Calculated properties

Cu2PdCoN (P4/mmm) ((001) in-plane biaxial strain of -4.5%) was studied in GGA-PBEsol, where its calculated band gap equals 0.00 eV.

Within HSE, ordered W0.5Mo0.5Se1.25Te0.75 (P3m1) is found to have a calculated band gap of 0.74 eV.

Within HSE, WAgCuS4 (I222) is found to have a calculated band gap of 2.29 eV.

Within GGA-PBEsol, NbLuSi (P4/nmm) (same cell size and shape as YNbSi) is found to have a calculated band gap of 0.00 eV.

Within TASK, Co2SbAsO2 (P2_1) is found to have a calculated band gap of 0.94 eV.

Within HSE, AgBaSeF (P4/nmm) (uniaxially strained by +2% along [100]) is found to have a calculated band gap of 2.17 eV.

Within GAM, Pb4S7O (P1) is found to have a calculated band gap of 0.00 eV.

Zn2MgS2Te (Imm2) was studied in HSE, where its calculated band gap equals 2.09 eV.